r2SCAN+U predicts that Ni3Fe(PO4)4 (No. 6) has a NN P–O separation of 1.51 Å, a NN Ni–O separation of 1.88 Å and a NN Fe–O separation of 1.92 Å.
r2SCAN gives Sr2YSnO6 (No. 14) a NN Sn–O separation of 2.06 Å, a NN Y–O separation of 2.22 Å and a NN Sr–O separation of 2.52 Å.
r2SCAN predicts that TiPt3Cu2 (No. 65) has a NN Pt–Cu separation of 2.66 Å and a NN Ti–Pt separation of 2.67 Å.
r2SCAN predicts that CaZn5 (No. 62) has a nearest-neighbour Zn–Zn distance of 2.50 Å and a NN Ca–Zn separation of 3.10 Å.
r2SCAN gives Ca2InGaO5 (No. 36) a NN Ga–O separation of 1.83 Å, a NN In–O separation of 2.14 Å and a NN Ca–O separation of 2.31 Å.
r2SCAN+rVV10 predicts that BaPdBi2 (No. 65) has a NN Pd–Bi separation of 2.79 Å and a NN Ba–Pd separation of 3.12 Å.
r2SCAN predicts that NbCoRh (No. 46) has a nearest-neighbour Co–Co distance of 2.36 Å, a NN Nb–Co separation of 2.54 Å and a NN Co–Rh separation of 2.57 Å.
r2SCAN gives Ni3Cu7 (No. 12) a NN Ni–Cu separation of 2.47 Å and a nearest-neighbour Cu–Cu distance of 2.50 Å.
r2SCAN gives WFeAl (No. 107) a NN Fe–Al separation of 2.51 Å and a NN W–Fe separation of 2.56 Å.
r2SCAN predicts that double perovskite Sr2LuIrO6 has a NN Ir–O separation of 1.96 Å, a NN Lu–O separation of 2.16 Å and a NN Sr–O separation of 2.55 Å.
r2SCAN gives lanthanum(III) selenate (La2(SeO4)3) (No. 15) a NN Se–O separation of 1.62 Å and a NN La–O separation of 2.42 Å.
r2SCAN+rVV10 predicts that Nb3VTe8 (No. 166) has a NN V–Te separation of 2.75 Å and a NN Nb–Te separation of 2.79 Å.